First-principles data

Within ωB97M-V/SMD//B3LYP-D4 with no outer waters, [Sn(C2H8N2)(H2O)2]2+ in water (distorted seesaw, singlet, ligand bound by 2 amine N; ligand, in any protonation state: ethylenediamine) is found to have a Wiberg bond order of the Sn–N(amine) bond of 0.47, a lowest Sn–O(H2O) WBI of 0.23 and a Sn–H₂O Wiberg bond order (highest value) of 0.25.